We ran DFT-PBEsol on ScZrCu2 (P4mm) and found that its volume is 16.7 Å³/atom.
We ran mBEEF on HgPbSe2 (P-4m2) and found that its volume is 34.7 Å³/atom.